Cd3Hg3S2Se4 (P1, #1) by SCAN+rVV10 (remark: doubtful: it includes the strain energy of another functional's geometry) => energy of mixing from Cd3SSe2 and Hg3SSe2 in the Cc structure 1.247 meV/atom